Simulation summary

Q: What does PBE+D3(BJ) give for MoVS2TeSe (P3m1) ((2,2) superlattice)?
A: The E_form is -0.73 eV atom⁻¹.